{"compound": "amorphous SiO₂ after drying, with exposed, strained Si and a free OH coverage of 1.4 per nm²", "system": "reaction Ru(EtCp)2 → RuC14H17* + H* (Ru(EtCp)2 = bis(ethylcyclopentadienyl)ruthenium) at a full inhibitor layer of aniline (bound by aniline → C6H6N* + H*; 1.4 per nm²), 1.45 nm² slab cell, gas phase at 10 Pa", "method": "transition-state theory on rev-vdW-DF2//r2SCAN+rVV10", "remark": "not checked against measurements; one patch of a glass that a learned potential made; the product can fall back, so it assumes a further step that takes 1 s; the slab has a lower form; with estimated vibrations", "log₁₀ of the net reaction rate per surface site (s⁻¹) at 150 °C, side reactions ignored": -22.6, "log₁₀ of the net reaction rate per surface site (s⁻¹) at 250 °C, side reactions ignored": -21.4, "log₁₀ of the net reaction rate per surface site (s⁻¹) at 350 °C, side reactions ignored": -20.6}
{"compound": "W(110) (clean surface)", "system": "ZrCl4 adsorbed on a full inhibitor layer of aniline (bound by aniline → C6H6N* + ½ H2; 2.7 per nm²), cell footprint 1.48 nm²", "method": "r2SCAN+rVV10", "shortest chlorine–hydrogen distance, from the molecule to an inhibitor [Å]": 2.32, "shortest zirconium–carbon distance, from the molecule to an inhibitor [Å]": 2.66, "z-position of the precursor Zr relative to the top heavy atom of the undisturbed layer [Å]": 0.2, "net charge of the adsorbed molecule by Bader charge analysis [e]": -0.15}
{"compound": "Ru(0001) (clean surface)", "system": "reaction SiC2H5Cl2* → SiCH3Cl* + CH2* + Cl* at a full inhibitor layer of dichlorodimethylsilane (bound by SiMe2Cl2 → SiC2H5Cl2* + ½ H2; 2.5 per nm²), cell footprint 1.57 nm²", "method": "RPBE//r2SCAN+rVV10", "remark": "r2SCAN+rVV10 missed its lab check on layers' densities and losses; other bonds change too; some of the layer's molecules broke further as it was packed; the products may lie far above their lowest places", "reaction energy with products adsorbed [eV]": -0.76}
{"compound": "amorphous HfO2 with 6.7 OH per nm², carrying the product of O-H* + Ru(PhEt)(Et-chd) → O-Ru(PhEt)(Et-chd·H)*", "system": "reaction Ru(PhEt)(Et-chd·H)* + H2 → RuH(PhEt)(Et-chd·H)* + H* (with that H on an atom that held the fragment), 1.19 nm² cell", "method": "r2SCAN+rVV10", "remark": "not checked against measurements; a lower path may exist; one patch of a glass that a learned potential made; the precursor's own reaction is doubtful", "activation barrier from the adsorbed state [eV]": 1.28, "transition-state energy referenced to the reactants at infinite separation [eV]": 1.14}
{"compound": "O-terminated TiN(111) with 1 ML O on the sites of the next N layer and H on 1/3 of the O atoms", "system": "reaction Ru(C6H6)(chd) → C12H13Ru* + H* (by C-H scission; Ru(C6H6)(chd) = (benzene)(1,3-cyclohexadiene)ruthenium), cell footprint 0.93 nm²", "method": "r2SCAN+rVV10", "remark": "other bonds change too", "length of the H-O bond created by the reaction, measured in the product [Å]": 0.97, "length of the C-O bond created by the reaction, measured in the product [Å]": 1.38}
{"compound": "amorphous Al2O3 with 7.2 OH per nm²", "system": "reaction [C8H11O2Si]* + Mo(CO)6 → [C8H11O2Si]Mo(CO)5* + CO at a full inhibitor layer of trimethoxy(phenyl)silane (bound by SiPh(OMe)3 + H* → SiC8H11O2* + CH4O; 1.8 per nm²), 1.11 nm² cell, gas at 10 Pa", "method": "transition-state theory on rev-vdW-DF2//r2SCAN+rVV10", "remark": "not checked against measurements; one patch of a glass that a learned potential made; the slab has a lower form; with estimated vibrations", "Arrhenius parameter Ea for the rate constant from the adsorbed state at 250 °C [eV]": 1.32, "log10(k/s⁻¹) from the adsorbed state at 250 °C": 0.2, "log10 kr (reverse reaction, kr in s⁻¹) at 250 °C": 8.2, "log10 of the reaction probability at 250 °C": -13.1}
{"compound": "Cu(111) (clean surface)", "system": "reaction SiH3(NSi2H6) → SiH3* + NSi2H6* at a full inhibitor layer of butanethiol (bound by BuSH → C4H9S* + ½ H2; 6.1 per nm²), less one molecule per cell,, cell footprint 1.48 nm²", "method": "r2SCAN+rVV10", "remark": "not checked against measurements; from a constrained structure, not a true saddle; the inhibitors move aside, over an unknown barrier", "transition-state energy referenced to the reactants at infinite separation [eV]": 1.52, "activation barrier from the adsorbed state [eV]": 1.99, "shift of the transition-state energy by the inhibitor, inhibited less uninhibited surface, each at its best site [eV]": 2.02}
{"compound": "amorphous MoO3 with 4.1 OH per nm² (a model of molybdenum's native oxide), carrying the product of Ru(PhEt)(Et-chd) → Ru(PhEt)* + Et-chd", "system": "reaction Ru(PhEt)* + H2 → RuH(PhEt)* + H* (with that H on an atom that held the fragment), 1.46 nm² cell, gas at 10 Pa", "method": "transition-state theory on rev-vdW-DF2//r2SCAN+rVV10", "remark": "not checked against measurements; a lower path may exist; a structure isn't fully relaxed; from a constrained structure, not a true saddle; includes a rearrangement of the surface; its electronic state is in doubt; one patch of a glass that a learned potential made; the precursor's own reaction is doubtful; the product can fall back, so it assumes a further step that takes 1 s; with estimated vibrations", "log₁₀ of the net reaction rate per surface site (s⁻¹) at 150 °C, side reactions ignored": -12.0, "log₁₀ of the net reaction rate per surface site (s⁻¹) at 250 °C, side reactions ignored": -11.7, "log₁₀ of the net reaction rate per surface site (s⁻¹) at 350 °C, side reactions ignored": -11.4, "log₁₀ of the net reaction rate per surface site (s⁻¹) at 450 °C, side reactions ignored": -11.3}